We ran r2SCAN meta-GGA on an O atom (of a hydroxyl; neighbours In at 2.19 Å (which has 5 O), In at 2.30 Å (6 O); H at 0.970 Å; 0.97 Å from the defect) at interstitial H (charge -1; as a hydroxyl; nearest metals In at 2.5 Å, In at 2.7 Å, Ga at 2.9 Å, In at 3.0 Å and Ga at 3.0 Å) in InGaZnO₄ in a low-density amorphous state at 5.53 g/cm³ (remark: such values missed their lab check; a learned potential made the glass; it may ionize in a larger cell; metals trap two of the electrons, and in HSE06 such forms are almost never as stable as charge +1; the sign means little, as η is near 1) and found that its ¹⁷O quadrupole coupling C_Q (eQV_zz/h) is -6.42 MHz and its EFG asymmetry parameter η is 0.92.